First-principles data

alpha-aluminum(III) oxide, complex of a substitutional La impurity at the Al site and the O vacancy (La_Al–V_O), charge 0, atom: Al with 5 O at 1.83 to 2.03 Å, 1.9 Å from the defect
functional: DFT (r2SCAN)
remark: the vacancy's electrons may be shared out unevenly
Bader charge of Al (ground state): 1.54 e
change in the Bader charge of Al (from the perfect crystal): -0.97 e